When AlTaSe4 in No. 13 is calculated with PBEsol (remark: without LO-TO splitting), the highest zone-center phonon frequency is 332 cm-1. We ran HISS on NaYOsH6 in F-43m (at 8 GPa) and found that its volume is 8.7 Å³/atom. We ran HISS on InGaPSb in No. 156 (under +6.75% shear between [0001] and [1-100]) and found that its calculated band gap is 0.90 eV. When FeZnAl in Fmm2 is calculated with PBEsol, the volume is 12.4 Å³/atom. When KLiTe in No. 129 is calculated with PBEsol+D3(BJ), the mean electron effective mass is 0.23 m_e. When TaNbW2Mo8 in No. 2 ((100)-plane biaxial strain: +2.4%) is calculated with HSE06 (remark: doubtful), the energy relative to the unstrained cell is 24.63 meV/atom. When HfTeSe2S2 in No. 2 is calculated with TASK, the hole mass (harmonic mean over directions) is 0.266 m_e. We ran HISS+SOC on In3Ga2AsSb4 in R3m (-0.75% uniaxial strain along [0001]) and found that its calculated band gap is 0.24 eV. We ran PET-MAD-S 1.6 (machine-learned potential) on PdSnF6 in No. 148 ((0001)-plane biaxial strain: +1.5%) (remark: without LO-TO splitting) and found that its highest zone-center phonon frequency is 527 cm-1. When SnSe in P3m1 (on the lattice of SnS) is calculated with LAK, the density of states within about 0.2 eV of the Fermi level is 0.084 states/eV per atom. We ran HSE06 on GaAl4Sb3As2 in No. 160 and found that its calculated smallest direct gap is 0.607 eV and its hole mass (harmonic mean over directions) is 0.213 m_e. We ran SevenNet-l3i5 (machine-learned potential) on AlGa2NAs2 in No. 44 (uniaxially strained by +2.25% along [100], zero transverse strain) and found that its energy relative to the unstrained cell is 3.461 meV/atom and its uniaxial stress, positive in tension is 2.599 GPa. When MgTiRhGa in No. 216 is calculated with HSE06, the calculated band gap is 1.14 eV. We ran rev-vdW-DF2 on 2H-niobium disulphide in No. 194 (under +6.75% shear between [1-100] and [0001]) and found that its lowest optical phonon at the zone centre (negative if imaginary) is 24.08 cm⁻¹. When Ba2GdTaO6 in Fm-3m (on the lattice of Ba2ScTaO6) is calculated with r2SCAN-L, the largest spin moment on one atom is 6.696 μB. When Ba2Sb in Fm-3m is calculated with PET-OMat-S (machine-learned potential) (remark: without LO-TO splitting), the highest zone-center phonon frequency is 99 cm-1. When SrVNO2 in No. 46 is calculated with optB88-vdW, the calculated band gap is 0.00 eV. We ran PBEsol on BeCd2O3 in No. 44 and found that its formation energy is -1.49 eV/atom. When Cu2AgNi3O6 in No. 12 is calculated with r2SCAN (remark: doubtful: the cell is unstable against strain in DFT), the shear modulus (Hill average) is 59.44 GPa, the Young's modulus (Hill average) is 160.4 GPa, the Poisson's ratio (Hill average) is 0.349, the longitudinal speed of sound in a polycrystal is 6.026 km/s, the transverse speed of sound in a polycrystal is 2.902 km/s and the elastic Debye temperature is 451.7 K. When iron(II) pyrophosphate in No. 12 is calculated with WC, the largest spin moment on one atom is 3.510 μB. We ran r2SCAN on BaZnGe in P63/mmc and found that its density of states within about 0.2 eV of the Fermi level is 0.199 states/eV per atom. When Na3TaSe4 in No. 121 is calculated with HISS, the calculated band gap is 3.50 eV. We ran MACE-MPA-0 (machine-learned potential) on NiCu2Al3 in No. 65 and found that its lowest optical phonon at the zone centre (negative if imaginary) is 28.16 cm⁻¹. When SrThBr6 in C2/m is calculated with r2SCAN+rVV10, the calculated smallest direct gap is 4.333 eV.